DFT results

Within DFT (PBEsol), AcH₂ [Fm3̄m, cubic] is found to have an atomic volume of 16.6 A^3/atom.
Within r2SCAN meta-GGA, AuO₂ (001) [I4₁/amd, tetragonal] (thickness t = 11.8 Å) (remark: doubtful: it includes the strain energy of another functional's geometry) is found to have an E_surf of 1.54 J/m^2.